Computed values

With DFT (r2SCAN), we obtain for Zr2Ir3Al9 (space group Cmcm) an interband imaginary permittivity ε″ at 3 eV of 20 and an interband imaginary permittivity ε″ at 5 eV of 11.

With DFT (r2SCAN), we obtain for AuPdHfSc (space group F$\bar{4}$3m) an interband imaginary permittivity ε″ at 3 eV of 4.5 and an interband imaginary permittivity ε″ at 5 eV of 11.